Calculated properties

compound	symmetry	case	method	remark	ω_max(Γ) [cm⁻¹]
Sn3GeSi6	R3m	+3.38% shear strain between [0001] and [11-20]	DFT (PBEsol)	without LO-TO splitting	453
SrCsH2F	P4/mmm, no. 123	-	DFT (PBEsol)	without LO-TO splitting	1049
AuZn3	Pm-3m	-	HISS	without LO-TO splitting	178
Co3NbSi4	R3, no. 146	-	MACE-MPA-0 (machine-learned potential)	without LO-TO splitting	421
GaZnAg2	I-4m2, no. 119	-	MACE-MPA-0 (machine-learned potential)	without LO-TO splitting	146
Ti2GeO	R3m, no. 160	-	MACE-MPA-0 (machine-learned potential)	doubtful: it relaxed to a cell whose proportions differ from the given one's by over 8%; without LO-TO splitting	341
Zr3S2Se4	P-3m1, no. 164	-	rVV10	without LO-TO splitting	308
Pt2W	Immm, no. 71	-	PET-OMAD-S (machine-learned potential)	without LO-TO splitting	188